[r2SCAN+rVV10] shorted metal-ferroelectric-metal structure of Pca2_1 Hf₀.₅Zr₀.₅O₂(111) with Ru(0001) as top and bottom electrodes, 6 cation planes thick, ordered alloy, hcp Ru strained to fit the film, abrupt single-domain model, polarization counted from cubic fluorite, with Al in place of the metal of the electrode's first plane at its top interface, at the top electrode (remark: this method missed its lab check; includes any change in the interface's bonding): switching-induced shift of the electron injection barrier (P away from minus toward the electrode) = -0.21 eV, effective interfacial screening length = -0.026 angstrom
[r2SCAN+rVV10//rev-vdW-DF2] CH₂CHC(ads) → CHCHC(ads) + H(ads) on the Rh(100) surface (remark: the same calculation in rev-vdW-DF2 missed its lab check): E_a from the adsorbed reactant = 0.71 eV
[r2SCAN] a-Ga-Zn-O (cation ratio Ga:Zn = 5:1), O atom (bonded to 2 Ga and 1 Zn; to 3 Ga without the defect; 3.12 Å from the defect) at an O vacancy (charge +2; the missing O was bonded to 2 Ga and 1 Zn; nearest metals Zn at 2.2 Å, Ga at 2.4 Å, Ga at 2.9 Å, Zn at 3.3 Å and Ga at 3.3 Å) (remark: not checked against measurements; a learned potential made the glass; includes a lasting rearrangement of the glass; without the cell's charged background, about 0.2 eV higher per unit of positive charge; with the core hole its sign may differ): initial-state ΔBE(O 1s) vs. the O mean in the defect-free film = 0.07 eV, O 1s BE shift (initial state only, same atom, defective minus pristine) = -0.14 eV
[r2SCAN+rVV10] hydroxylated m-HfO₂(001), OH_br density = 7.6 nm⁻² (br = bridging), reaction O-H* + MgCp2 → O-Mg(C5H5)* + CpH (first ligand exchange), 1.06 nm² cell: Mg–O distance for the bond formed in the reaction, in the product = 1.95 angstrom
[r2SCAN] amorphous oxide with a metal composition of In:Ga:Zn = 2:3:1, In atom (bonded to 5 O; 3.39 Å from the defect) at interstitial H (charge +1; as a hydroxyl; nearest metals Ga at 2.4 Å, Ga at 2.5 Å, In at 2.7 Å, Ga at 2.9 Å and Ga at 3.0 Å) (remark: not checked against measurements; a learned potential made the glass; without the cell's charged background, about 0.2 eV higher per unit of positive charge; with the core hole its sign may differ): initial-state ΔBE(In 1s) vs. the In mean in the defect-free film = -0.25 eV, In 1s BE shift (initial state only, same atom, defective minus pristine) = 0.05 eV
[rev-vdW-DF2] adsorbed SiH₃SiH₂SiH₂ on the silicon-terminated (101̄2) surface of NbSi₂ already bearing 7.8 CH₃O per square nanometer, 1.53 nm² cell (remark: this method missed its lab check on clean surfaces; the surface itself rearranges; the layer rearranges into a higher form than its reference, and a lower one may exist): E_f (vs. SiH₄(g), H₂(g)) = 0.18 eV
[r2SCAN on HSE06 geometries] HfZrO₄ (space group Pc, monoclinic), hydrogen-magnesium pair (Hᵢ–Mg_Hf), polar orthorhombic phase, Hf and Zr in alternate (001) planes, charge 0, spin 1/2, about C1 symmetry, nucleus: O with 2 Zr at 2.05 to 2.14 Å and 1 Hf at 2.15 Å, 2.78 Å from the atom with the most spin (remark: this charge is never the stable one; in a test radical the isotropic part was over 25% off the all-electron value): isotropic hyperfine parameter a for ¹⁷O = -6.12 MHz, ¹⁷O anisotropic HFCC A_aniso (A∥ = A_iso + 2A_aniso) = -4.66 MHz
[PBEsol] H-saturated Si(100)-2×1 (two H per dimer, one on each Si), band of the Si-H stretch of SiH bonded to three Si (4 modes per cell) at the reacting site before the step Si-H* + Mo(NtBu)2(NMe2)2 → Si-Mo(NtBu)2(NMe2)* + HNMe2, 1.2 nm² cell (remark: not checked against measurements): IR intensity per cell with the field normal to the surface = 55 km/mol
[HSE06 on r2SCAN geometries] a-In-Ga-O (cation ratio In:Ga = 3:1), O atom (bonded to 4 In; 2.52 Å from the defect) at interstitial H (charge -1; as H on metal; nearest metals In at 1.8 Å, Ga at 2.1 Å, In at 2.7 Å, In at 2.9 Å and In at 3.3 Å) (remark: such values missed their lab check; a learned potential made the glass; usually not the lowest form at this charge): ¹⁷O quadrupolar coupling constant C_Q = -2.22 MHz
[rev-vdW-DF2 with HSE06 band edges] Aurivillius-phase SrBi2Ta2O9 (space group Cmc21), Au on Bi's site, with the pure elements as reservoirs (remark: not checked against measurements): defect formation enthalpy with the Fermi energy at midgap = 3.91 eV, favored charge state for the Fermi level at the gap center = 0.00 e
[BEEF-vdW on rev-vdW-DF2 geometries] adsorbate-free rutile-type GeO₂(110), ordered monolayer of the thiol C8H18S (R-SH → RS* + H*, R = octyl, H* on a surface anion), 4.2 molecules per nm², 3 per cell (remark: this kind of calculation missed its lab check; sensitive to the slab's thickness; such changes were mostly too negative; not every molecule is bonded to the surface; protons moved, so the layer isn't quite the equation's product): change in work function after coating, taken as the vacuum-level step with band bending neglected = -1.68 eV
[r2SCAN+rVV10] β-Si₃N₄(0001) at surface densities of 6.0 F nm⁻² and 6.0 NH nm⁻², etch step (*N)2(*NH)SiF + HF(g) → (*N)(*NH)SiF2 + *NH (HF breaking the Si-N back bond (to *N)), 1.50 nm² cell (remark: the product has a lower form): zero-point energy difference, product minus isolated reactants = 0.12 eV